Calculations on gaseous FeH(CO)3 (name: tricarbonylhydridoiron) with G0W0@ωB97X-D3(BJ)//ωB97X-D3(BJ) (remark: not checked against measurements) yield a binding energy of occupied level 13 (counted from the highest, with levels of like energy grouped) of 16.7 eV, a binding energy of occupied level 14 (counted from the highest, with levels of like energy grouped) of 19.1 eV, a binding energy of occupied level 15 (counted from the highest, with levels of like energy grouped) of 19.5 eV and a binding energy of occupied level 16 (counted from the highest, with levels of like energy grouped) of 35.1 eV.
Calculations on a C atom (in C5H7O2; bonded to 3 H and C; 2.8 Å above the adsorbate-free surface's top heavy atom) of reacted acetylacetone (enol) (split into C5H7O2 (on Ga) and H (on O)) on hydroxylated β-Ga2O3(010), with 5.8 terminal OH and 5.8 bridging OH per nm² (coverage 0.73 per nm²) with r²SCAN+rVV10 (remark: other products may be lower) yield a bond length C-H of 1.09 Å and a bond length C-C of 1.50 Å.
Calculations on interstitial O in amorphous In-Zn-O with an In/Zn atomic ratio of 5/1 (site whose q = 0 optimized structure is a peroxide, cation distances 2.26 and 2.33 Å (both In) for one O, 2.06 Å (Zn), 2.29 Å (In) and 2.36 Å (In) for the other) with DFT (r2SCAN) (remark: a learned potential made the glass; not checked against measurements, and a related check on crystals missed; one site in one model; includes a lasting rearrangement of the glass) yield a transition level above valence band (0/-2) of 0.32 eV.
With r²SCAN on HSE06 geometries, we obtain for the carbon–beryllium complex (C$_{N}$–Be$_{Al}$) in wurtzite aluminium nitride (charge +1, spin 1/2, about Cs symmetry, nucleus: Al with 3 N at 1.86 to 1.88 Å and 1 C at 1.94 Å, 1.94 Å from the atom with the most spin) (remark: this charge is never the stable one; the isotropic part lacks core polarization) an isotropic ²⁷Al hyperfine coupling a of -23.0 MHz and an axial ²⁷Al hyperfine coupling b (A∥ = a + 2b) of -0.40 MHz.